Compound	Space group	Theory	Result
Na₂LiVO₄	Pc, monoclinic	r²SCAN	density 2.68 g/cm³; energy above competing phases -2 meV/atom; cohesive energy 4.89 eV/atom
PtSnTe	P2₁3, cubic	GGA-PBE	density 10.23 g/cm³; energy above competing phases 10 meV/atom; cohesive energy 4.21 eV/atom; states at Fermi level 0.06 per eV per atom
Ba₃Pb₂O₇	Cmcm, orthorhombic	r²SCAN	density 7.67 g/cm³; energy above competing phases -2 meV/atom; cohesive energy 4.73 eV/atom
Tl2AgGaF6	C2/m	r²SCAN	density 7.32 g/cm³; energy above competing phases -23 meV/atom; cohesive energy 3.75 eV/atom
Cu₂MgO₄	I4₁/a, tetragonal	r2SCAN+rVV10	density 5.39 g/cm³; energy above competing phases 6 meV/atom; cohesive energy 4.40 eV/atom
LiFeCl₄	Pmn2₁, orthorhombic	GGA-PBE	density 1.85 g/cm³; energy above competing phases -37 meV/atom; cohesive energy 3.22 eV/atom
Eu2SiSe4	P21	r2SCAN+rVV10	density 5.77 g/cm³; energy above competing phases -9 meV/atom; cohesive energy 4.49 eV/atom
Mn₂FeO₆	P3, trigonal	r2SCAN+U	density 5.18 g/cm³; energy above competing phases 95 meV/atom
LaCoGe3	I4mm	GGA-PBE	density 7.29 g/cm³; energy above competing phases -73 meV/atom; cohesive energy 4.70 eV/atom; states at Fermi level 0.39 per eV per atom
CsNaTiO₃	Cmcm, orthorhombic	r²SCAN	density 4.41 g/cm³; energy above competing phases -7 meV/atom; cohesive energy 5.14 eV/atom
W₁₆O₄₃Cl₁₀	P2, monoclinic	r²SCAN	density 4.46 g/cm³; energy above competing phases 29 meV/atom; cohesive energy 5.90 eV/atom
AuIn	Cmcm, orthorhombic	r²SCAN	density 12.28 g/cm³; cohesive energy 3.18 eV/atom; states at Fermi level 0.29 per eV per atom